GGA-PBEsol run on orthorhombic HfCoSi3 (hafnium cobalt silicide) [#65] finished: ΔE_f = -0.68 eV/atom
vdW-DF3-opt1 run on tetragonal intermetallic La4YIn5 [#123] (remark: doubtful: it includes the strain energy of another functional's geometry) finished: ΔE_f = -0.54 eV/atom
HSE06 run on cubic intermetallic TiTcCoSn [#216] (remark: doubtful: it includes the strain energy of another functional's geometry) finished: ΔE_f = -0.37 eV/atom
MACE-MPA-0 (machine-learned potential) run on tetragonal intermetallic Mg2YSc3Pd6 [#107] finished: ΔE_f = -0.84 eV/atom
AM05 run on trigonal TiVMo2N4 (titanium vanadium molybdenum nitride) [#156] (remark: doubtful: it includes the strain energy of another functional's geometry) finished: ΔE_f = -1.16 eV/atom
HSE06 run on tetragonal intermetallic Ti4RuFe3 [#123] (remark: doubtful: it includes the strain energy of another functional's geometry) finished: ΔE_f = -0.25 eV/atom
MACE-MPA-0 (machine-learned potential) run on monoclinic intermetallic Co2Pd3Mn4 [#12] finished: ΔE_f = 0.00 eV/atom
MACE-MPA-0 (machine-learned potential) run on hexagonal intermetallic La3RhPt2In3 [#189] finished: ΔE_f = -0.93 eV/atom